Calculated properties

Q: What does r2SCAN give for rutile GeO2 (P42/mnm) with Zr on 4.17% of the Ge sites (1.5×10²¹ cm⁻³) (periodic array of neutral dopants, at the undoped r2SCAN lattice, no spin-orbit coupling) (remark: not checked against measurements)?
A: The band centre of the second-lowest Zr d impurity band in the conduction band above the VBM is 5.37 eV, the onset of the second-lowest Zr d-derived conduction-band level above the VBM is 4.99 eV, the top of the second-lowest Zr d level in the conduction band above the valence band edge is 5.58 eV, the electron filling of the second-lowest Zr d-derived level in the conduction band is 0.0 % and the Zr character of the second-lowest Zr d resonance in the conduction band is 63 %.